First-principles data

Calculations on PdSrP (Amm2) with GGA-PBEsol yield a DOS near E_F (about ±0.4 eV) of 0.479 states/eV per atom, a shear modulus (VRH average) of 36.56 GPa, a Hill Young's modulus E_H of 95.61 GPa, a highest zone-center phonon frequency of the computed cell of 316.4 1/cm, a ν_H of 0.307 and a longitudinal wave velocity of the polycrystalline aggregate of 4.755 km s⁻¹.

With GGA-PBEsol, we obtain for Ag6Y2Ca(10-10) surface (P6/mmm) (14.0 Å film) a WF of 3.89 eV.

With HSE, we obtain for Ni6Fe5Cr (C2/m) (remark: doubtful: the cells may be in different spin or electronic states, so their differences needn't come from the stated change) a DOS near E_F (about ±0.4 eV) of 0.404 states/eV per atom, a spin polarisation near the Fermi level of -38.56 % and a largest local spin magnetic moment μ_spin of 3.309 μ_B.

Calculations on the point defect Ga_Mg in zinc-blende MgTe (1 in 16) with mBJ yield a cell spin magnetic moment of 1 μ_B and a largest local spin magnetic moment μ_spin of 0.268 μ_B.

Calculations on Sn6Cu4AuCo(10-10) surface (P-3m1) (3.5 Å film) with r²SCAN yield a DOS near E_F (about ±0.2 eV) of 0.458 states/eV per atom and a spin polarisation near the Fermi level of -9.74 %.

Calculations on a 2D sheet of BiSb3Se4Te2 (Cm) (3 layers) with PET-MAD-S 1.6+D3(BJ) (machine-learned potential) yield a cleaving energy of 0.33 J/m^2.

Calculations on Ba2PN3(1 1 0) surface (Cmcm) (16.4 Å film) with HSE yield a theoretical VBM–CBM gap of 1.51 eV.

With mTASK, we obtain for In2Te5 (C2/m) a m_h* (harmonic average over directions) of 0.375 m_0.

Calculations on Ga4InIr5(1 1 0) surface (P4/mmm) (8.5 Å film) with HSE (remark: doubtful: it includes the strain energy of another functional's geometry) yield a surface energy γ of 1.66 J/m^2.

With r²SCAN, we obtain for the (11-20) surface of Sr2P (R-3m) (4.5 Å film) a DOS near E_F (about ±0.2 eV) of 0.562 states/eV per atom.

Calculations on the point defect v_Pd^{0} (site 3 of 4) in Zn2Pd9V (P4/mmm) (48-atom cell, from the pure elements) with HSE (remark: doubtful: it includes the strain energy of another functional's geometry) yield an E_form of 1.37 eV.

Calculations on C substituting for N (site 1 of 7) in Zr3Ti3NbN7 (Cm) (1 in 21) with GGA-PBEsol yield a ΔE_sub of 1.74 eV.

With GGA-PBEsol, we obtain for L1₂-ordered AgPd3 (remark: doubtful) a mean Fermi speed of 3.127 10⁵ m/s.

Calculations on LaCa4Sr2(11-20) surface (P3m1) (7.8 Å film) with WC yield a DOS near E_F (about ±0.2 eV) of 1.261 states/eV per atom.

Calculations on the point defect Sr_K (8-fold site) in ZnK3F6 (I4/m) (1 in 9) with r²SCAN yield a ΔE_sub of -5.88 eV.

Calculations on the (101) surface of Y2ScCu3 (P4/mmm) (9.6 Å film) with r²SCAN yield a surface energy γ of 1.54 J/m^2.

With HISS, we obtain for V2Hf3Se9Te (P3m1) a largest local spin magnetic moment μ_spin of 1.934 μ_B.

Calculations on Ca4K4As3P (I4mm) with HSE yield a theoretical VBM–CBM gap of 2.12 eV.

With GGA-PBEsol, we obtain for the point defect As_P in Pt3YP (Pm) (1 in 6) a DOS near E_F (about ±0.4 eV) of 0.469 states/eV per atom.

Calculations on Zr4Ir4Fe3Co (P2/m) with GGA-PBEsol yield a DOS near E_F (about ±0.4 eV) of 1.065 states/eV per atom, a spin polarisation near the Fermi level of -12.90 %, a largest local spin magnetic moment μ_spin of 1.901 μ_B and a ΔH_mix relative to ZrIrCo (Imma) and ZrIrFe (Imma) of 1.771 meV per atom.

With rVV10, we obtain for a sheet of NbTe2 (P-6m2) (1 layer) a WF of 5.15 eV.

With vdW-DF3-opt2, we obtain for the (110) surface of zircon-type ScVO4 (I41/amd) (12.0 Å film) (remark: doubtful: it includes the strain energy of another functional's geometry) a surface energy γ of 0.94 J/m^2.

With BEEF-vdW, we obtain for the point defect Ti_Hf (site 1 of 2) in Hf4C2SbAs (P-6m2) (1 in 16) a ΔE_sub of 0.33 eV.

With vdW-DF3-opt2, we obtain for AlGa4BN4Sb2 (Cm) a theoretical VBM–CBM gap of 0.00 eV.